HSE06 run on F₃Pb(001) surface in Fm-3m, 9.0 Å film finished: theoretical smallest direct gap = 4.670 eV
r2SCAN run on Cs₂I₃Rb(100) surface in Immm, 8.0 Å film finished: theoretical smallest direct gap = 3.888 eV
HISS run on strontium peroxide (SrO₂) in Immm, (100) face, 10.5 Å film finished: theoretical smallest direct gap = 4.078 eV
SCAN run on BeHg₅Te₆(010) surface in Cm, 6.7 Å film finished: theoretical smallest direct gap = 1.091 eV